DFT results

Calculations on Ag2HgAl2Se5 in C2, #5 with hybrid DFT (HSE06) yield a theoretical E_g^dir of 1.67 eV.

With r2SCAN+rVV10, we obtain for PdZrS2 in P3m1, #156 a theoretical E_g^dir of 0.69 eV.